Li3Co3Ge6O16 (space group P21) was studied in r²SCAN+U (remark: the magnetic order is undecided), where its net spin moment equals 0.0 μ_B/atom.
Within r²SCAN, Mg4CdSe5 (space group Cmc21) is found to have a net spin moment of 0.0 μ_B/atom.